Calculated properties

When PtCo₃Al₄ [Im-3m] is calculated with DFT (PBEsol), the E_form is -0.66 eV per atom.
We ran MS1 on Sc₆O [P-31m] and found that its E_form is -0.86 eV per atom.
We ran DFT (PBEsol) on Al₅PAs₂Sb₂ [I-4m2] and found that its E_form is -0.29 eV per atom.
We ran DFT-LDA on CoCuInSb [P2/m] (remark: doubtful: it includes the strain energy of another functional's geometry) and found that its E_form is 0.05 eV per atom.
When AuPd2InSn4 [P-3m1] is calculated with DFT (PBEsol), the E_form is -0.33 eV per atom.
We ran hybrid DFT (HSE06) on TiIr₂Al₅ [I4/mmm] and found that its E_form is -0.78 eV per atom.
When Fe₆GaGe₂ [P-62m] is calculated with DFT (PBEsol), the E_form is -0.08 eV per atom.
When Ag₉InSn₂ [P-6m2] is calculated with DFT (r2SCAN) (remark: doubtful: it includes the strain energy of another functional's geometry), the E_form is 0.10 eV per atom.